We ran DFT-r2SCAN on mullite-type Bi₂Fe₄O₉ and found that its magnetization allowing for noncollinear spins is 0.00 T and its m_net per magnetic atom (spins free to rotate) is 0.00 Bohr magnetons. We ran r2SCAN+U on Cu15Fe3Sc15GaAlTiO38N in P3 and found that its magnetization allowing for noncollinear spins is 0.00 T and its energy of the FM state above the lowest magnetic order (collinear or noncollinear) is 364 meV per magnetic atom. When Mg₁₀MnBi₆Te₂ in No. 156 is calculated with r2SCAN+rVV10, the magnetization allowing for noncollinear spins is 0.00 T and the m_net per magnetic atom (spins free to rotate) is 0.00 Bohr magnetons. We ran r2SCAN+U on Li₂Mn₄FeAlO₈ in No. 9 and found that its magnetization allowing for noncollinear spins is 0.00 T and its m_net per magnetic atom (spins free to rotate) is 0.00 Bohr magnetons.